Computed values

At the HSE06 level, NiCo8Rh15S32 (C2/m) shows a volume of 17.3 Å³/atom.

At the r²SCAN level, NaCu9Si3 (C2/m) shows a formation energy of -0.04 eV/atom.